Computed values

amorphous InGaZnO4, O atom (of a hydroxyl; neighbours Zn at 2.07 Å (which has 5 O), Zn at 2.09 Å (5 O), In at 2.26 Å (7 O); H at 0.988 Å; 0.99 Å from the defect) at interstitial H (charge +1; as a hydroxyl; nearest metals Zn at 2.2 Å, Zn at 2.4 Å, Zn at 2.7 Å, In at 2.7 Å and In at 2.9 Å), 1 eV broadening, energy scale calibrated to ZnO's measured peak
functional: LAK with a full core hole on r²SCAN geometries
remark: not checked against measurements; a learned potential made the glass
peak cross-section of the O K-edge absorption (1st of 2 peaks): 0.99 Mb
peak cross-section of the O K-edge absorption (2nd of 2 peaks): 1.39 Mb